C2H2N8O3Pb (C2/c, monoclinic), electrons in the conduction band by HSE06+SOC => thermopower S with 1e+18 carriers/cm³ at 600 K -714 uV/K, thermopower S with 1e+19 carriers/cm³ at 600 K -516 uV/K, thermopower S with 1e+20 carriers/cm³ at 600 K -318 uV/K, thermopower S with 1e+21 carriers/cm³ at 600 K -125 uV/K
rhombohedral LaOF, free holes by r2SCAN+SOC => thermopower S with 1e+18 carriers/cm³ at 600 K 760 uV/K, thermopower S with 1e+19 carriers/cm³ at 600 K 562 uV/K, thermopower S with 1e+20 carriers/cm³ at 600 K 364 uV/K, thermopower S with 1e+21 carriers/cm³ at 600 K 166 uV/K
marcasite-type RuAs2 (Pnnm, orthorhombic), electrons in the conduction band by r2SCAN+SOC (remark: The undoped crystal's own electrons and holes change the coefficient by 10 μV/K or more up to 10¹⁸ per cm³ at 600 K and up to 10¹⁹ at 900 K, and the second set's often at heavier doping and lower temperature too. Those values hang on the gap, and on giving electrons and holes the same relaxation time. r2SCAN usually makes a gap too narrow. HSE06 gives these bands a gap of 0.97 eV) => thermopower S with 1e+18 carriers/cm³ at 600 K -321 uV/K, thermopower S with 1e+19 carriers/cm³ at 600 K -433 uV/K, thermopower S with 1e+20 carriers/cm³ at 600 K -247 uV/K, thermopower S with 1e+21 carriers/cm³ at 600 K -102 uV/K
Cs2LiY(BH4)6 (Fm-3), holes by HSE06+SOC => thermopower S with 1e+18 carriers/cm³ at 600 K 764 uV/K, thermopower S with 1e+19 carriers/cm³ at 600 K 566 uV/K, thermopower S with 1e+20 carriers/cm³ at 600 K 369 uV/K, thermopower S with 1e+21 carriers/cm³ at 600 K 181 uV/K
Ti2GeO6 (P42/mnm, tetragonal), free holes by HSE06+SOC => thermopower S with 1e+18 carriers/cm³ at 600 K 654 uV/K, thermopower S with 1e+19 carriers/cm³ at 600 K 456 uV/K, thermopower S with 1e+20 carriers/cm³ at 600 K 262 uV/K, thermopower S with 1e+21 carriers/cm³ at 600 K 95 uV/K
Sr2Ca2BiSbO (I4mm, tetragonal), free holes by HSE06+SOC => thermopower S with 1e+18 carriers/cm³ at 600 K 487 uV/K, thermopower S with 1e+19 carriers/cm³ at 600 K 293 uV/K, thermopower S with 1e+20 carriers/cm³ at 600 K 126 uV/K
chalcopyrite AgGaSe2 (I-42d, tetragonal), free holes by HSE06+SOC => thermopower S with 1e+18 carriers/cm³ at 600 K 586 uV/K, thermopower S with 1e+19 carriers/cm³ at 600 K 391 uV/K, thermopower S with 1e+20 carriers/cm³ at 600 K 219 uV/K, thermopower S with 1e+21 carriers/cm³ at 600 K 103 uV/K
Bi3InO6 (R-3, rhombohedral), free holes by HSE06+SOC => thermopower S with 1e+18 carriers/cm³ at 600 K 772 uV/K, thermopower S with 1e+19 carriers/cm³ at 600 K 574 uV/K, thermopower S with 1e+20 carriers/cm³ at 600 K 375 uV/K, thermopower S with 1e+21 carriers/cm³ at 600 K 175 uV/K
ZnBeSe2 (P-4m2), electrons by r2SCAN+SOC => thermopower S with 1e+18 carriers/cm³ at 600 K -516 uV/K, thermopower S with 1e+19 carriers/cm³ at 600 K -328 uV/K, thermopower S with 1e+20 carriers/cm³ at 600 K -182 uV/K, thermopower S with 1e+21 carriers/cm³ at 600 K -85 uV/K
Be2Ge2AsP3 (C2, monoclinic), electrons in the conduction band by r2SCAN+SOC (remark: The undoped crystal's own electrons and holes change the coefficient by 10 μV/K or more up to 10¹⁸ per cm³ at 900 K, and the second set's often at heavier doping and lower temperature too. Those values hang on the gap, and on giving electrons and holes the same relaxation time. r2SCAN usually makes a gap too narrow. HSE06 gives these bands a gap of 1.44 eV) => thermopower S with 1e+18 carriers/cm³ at 600 K -538 uV/K, thermopower S with 1e+19 carriers/cm³ at 600 K -342 uV/K, thermopower S with 1e+20 carriers/cm³ at 600 K -169 uV/K, thermopower S with 1e+21 carriers/cm³ at 600 K -72 uV/K
Rb2Si4O9 (P63/m, hexagonal), free holes by r2SCAN+SOC => thermopower S with 1e+18 carriers/cm³ at 600 K 772 uV/K, thermopower S with 1e+19 carriers/cm³ at 600 K 574 uV/K, thermopower S with 1e+20 carriers/cm³ at 600 K 376 uV/K, thermopower S with 1e+21 carriers/cm³ at 600 K 181 uV/K
CeHf7O16 (P-1, triclinic), free holes by r2SCAN+SOC => thermopower S with 1e+18 carriers/cm³ at 600 K 724 uV/K, thermopower S with 1e+19 carriers/cm³ at 600 K 525 uV/K, thermopower S with 1e+20 carriers/cm³ at 600 K 326 uV/K, thermopower S with 1e+21 carriers/cm³ at 600 K 119 uV/K
SrCu4As2 (R-3m, rhombohedral), electrons in the conduction band by r2SCAN+SOC (remark: The undoped crystal's own electrons and holes change the coefficient by 10 μV/K or more up to 10²¹ per cm³ at 300 K, up to 10²¹ at 600 K and up to 10²¹ at 900 K, and the second set's often at heavier doping and lower temperature too. Those values hang on the overlap, and on giving electrons and holes the same relaxation time. r2SCAN can close a real gap. HSE06 gives these bands no gap) => thermopower S with 1e+18 carriers/cm³ at 600 K -19 uV/K, thermopower S with 1e+19 carriers/cm³ at 600 K -19 uV/K, thermopower S with 1e+20 carriers/cm³ at 600 K -19 uV/K, thermopower S with 1e+21 carriers/cm³ at 600 K -17 uV/K
SrPdF6 (R-3, rhombohedral), free holes by HSE06+SOC (remark: The holes are so heavy that they may hop rather than move in bands, which the calculation assumes) => thermopower S with 1e+18 carriers/cm³ at 600 K 853 uV/K, thermopower S with 1e+19 carriers/cm³ at 600 K 655 uV/K, thermopower S with 1e+20 carriers/cm³ at 600 K 456 uV/K, thermopower S with 1e+21 carriers/cm³ at 600 K 257 uV/K
AgAlS2 (R-3m), electrons by r2SCAN+SOC => thermopower S with 1e+18 carriers/cm³ at 600 K -610 uV/K, thermopower S with 1e+19 carriers/cm³ at 600 K -413 uV/K, thermopower S with 1e+20 carriers/cm³ at 600 K -221 uV/K, thermopower S with 1e+21 carriers/cm³ at 600 K -73 uV/K
Y3BiO6 (R-3, rhombohedral), electrons in the conduction band by r2SCAN+SOC (remark: The electrons are so heavy that they may hop rather than move in bands, which the calculation assumes) => thermopower S with 1e+18 carriers/cm³ at 600 K -749 uV/K, thermopower S with 1e+19 carriers/cm³ at 600 K -551 uV/K, thermopower S with 1e+20 carriers/cm³ at 600 K -352 uV/K, thermopower S with 1e+21 carriers/cm³ at 600 K -143 uV/K
CaTi2SnO6 (Amm2, orthorhombic), free holes by r2SCAN+SOC => thermopower S with 1e+18 carriers/cm³ at 600 K 653 uV/K, thermopower S with 1e+19 carriers/cm³ at 600 K 455 uV/K, thermopower S with 1e+20 carriers/cm³ at 600 K 259 uV/K, thermopower S with 1e+21 carriers/cm³ at 600 K 92 uV/K
TiP2O6F2 (P-3m1, trigonal), free holes by r2SCAN+SOC => thermopower S with 1e+18 carriers/cm³ at 600 K 704 uV/K, thermopower S with 1e+19 carriers/cm³ at 600 K 506 uV/K, thermopower S with 1e+20 carriers/cm³ at 600 K 307 uV/K, thermopower S with 1e+21 carriers/cm³ at 600 K 114 uV/K
BiTeI (P3m1), holes by r2SCAN+SOC (remark: The undoped crystal's own electrons and holes change the coefficient by 10 μV/K or more up to 10¹⁹ per cm³ at 600 K and up to 10¹⁹ at 900 K, and the second set's often at heavier doping and lower temperature too. Those values, of which some even have their sign reversed, hang on the gap, and on giving electrons and holes the same relaxation time. r2SCAN usually makes a gap too narrow. HSE06 gives these bands a gap of 0.44 eV) => thermopower S with 1e+18 carriers/cm³ at 600 K 128 uV/K, thermopower S with 1e+19 carriers/cm³ at 600 K 326 uV/K, thermopower S with 1e+20 carriers/cm³ at 600 K 180 uV/K, thermopower S with 1e+21 carriers/cm³ at 600 K 80 uV/K
Na2HPO4·H2O (P-1, triclinic), electrons in the conduction band by r2SCAN+SOC => thermopower S with 1e+18 carriers/cm³ at 600 K -495 uV/K, thermopower S with 1e+19 carriers/cm³ at 600 K -300 uV/K, thermopower S with 1e+20 carriers/cm³ at 600 K -125 uV/K
Ca6HfS8 (Fm-3m, cubic), free holes by r2SCAN+SOC => thermopower S with 1e+18 carriers/cm³ at 600 K 681 uV/K, thermopower S with 1e+19 carriers/cm³ at 600 K 484 uV/K, thermopower S with 1e+20 carriers/cm³ at 600 K 291 uV/K, thermopower S with 1e+21 carriers/cm³ at 600 K 130 uV/K
ZnGaAsS (R3m, rhombohedral), electrons in the conduction band by r2SCAN+SOC => thermopower S with 1e+18 carriers/cm³ at 600 K -332 uV/K, thermopower S with 1e+19 carriers/cm³ at 600 K -155 uV/K, thermopower S with 1e+20 carriers/cm³ at 600 K -81 uV/K
CaMg2(SO4)3 (P63/m, hexagonal), free holes by r2SCAN+SOC (remark: The holes are so heavy that they may hop rather than move in bands, which the calculation assumes) => thermopower S with 1e+18 carriers/cm³ at 600 K 878 uV/K, thermopower S with 1e+19 carriers/cm³ at 600 K 679 uV/K, thermopower S with 1e+20 carriers/cm³ at 600 K 481 uV/K, thermopower S with 1e+21 carriers/cm³ at 600 K 283 uV/K
Rb2Sr(SeO4)2 (R-3m), electrons by r2SCAN+SOC => thermopower S with 1e+18 carriers/cm³ at 600 K -501 uV/K, thermopower S with 1e+19 carriers/cm³ at 600 K -305 uV/K, thermopower S with 1e+20 carriers/cm³ at 600 K -130 uV/K